Computed values

When NbIr3 (Pm-3m) is measured, the density is 18.8 g/cm³ (L12). Within r²SCAN, NbIr3 (Pm-3m) is found to have a density of 18.75 g/cm^3, a formation energy with respect to competing phases of 9 meV per atom, a cohesive energy Ec of 7.63 eV per atom and a density of states at the Fermi level of 0.31 per eV per atom.

Mo4TcP5 (Amm2) was studied in r²SCAN, where its density equals 7.39 g/cm^3, its formation energy with respect to competing phases equals 21 meV per atom, its cohesive energy Ec equals 5.24 eV per atom and its density of states at the Fermi level equals 0.36 per eV per atom.

half-Heusler MgPdSb (F-43m) was studied in r²SCAN, where its density equals 6.72 g/cm^3, its formation energy with respect to competing phases equals -52 meV per atom, its cohesive energy Ec equals 3.45 eV per atom and its density of states at the Fermi level equals 0.40 per eV per atom.

Within PBE, PtIn3 (Cmce) is found to have a density of 9.52 g/cm^3, a formation energy with respect to competing phases of 65 meV per atom, a cohesive energy Ec of 3.41 eV per atom and a density of states at the Fermi level of 0.41 per eV per atom.

La2OsSiAs (P4/nmm) was studied in r²SCAN, where its density equals 7.52 g/cm^3, its formation energy with respect to competing phases equals 9 meV per atom, its cohesive energy Ec equals 5.85 eV per atom and its density of states at the Fermi level equals 0.42 per eV per atom.

Within r²SCAN, thorium monoarsenide (Fm-3m) is found to have a density of 9.38 g/cm^3, a cohesive energy Ec of 6.01 eV per atom and a density of states at the Fermi level of 0.65 per eV per atom.

Within r²SCAN, BaTh2Au2 (I4/mmm) is found to have a density of 11.09 g/cm^3, a formation energy with respect to competing phases of -6 meV per atom, a cohesive energy Ec of 4.75 eV per atom and a density of states at the Fermi level of 0.74 per eV per atom.

Rh2PbTe (P-6m2) was studied in r²SCAN, where its density equals 11.13 g/cm^3, its formation energy with respect to competing phases equals 38 meV per atom, its cohesive energy Ec equals 4.25 eV per atom and its density of states at the Fermi level equals 0.56 per eV per atom.

Within PBE, CsPd2BiSb (I4mm) is found to have a density of 7.03 g/cm^3, a formation energy with respect to competing phases of 46 meV per atom, a cohesive energy Ec of 3.04 eV per atom and a density of states at the Fermi level of 0.51 per eV per atom.

sodium tetrabromogallate (P212121) was studied in r2SCAN+rVV10, where its density equals 3.82 g/cm^3 and its cohesive energy Ec equals 2.93 eV per atom.

Within r²SCAN, Co2Ni3Al4 (Cmmm) is found to have a density of 6.35 g/cm^3, a formation energy with respect to competing phases of 21 meV per atom, a cohesive energy Ec of 4.75 eV per atom and a density of states at the Fermi level of 0.42 per eV per atom.

Within r2SCAN+rVV10, Rb2BaH4 (I-42d) is found to have a density of 3.54 g/cm^3, a formation energy with respect to competing phases of 24 meV per atom and a cohesive energy Ec of 2.31 eV per atom.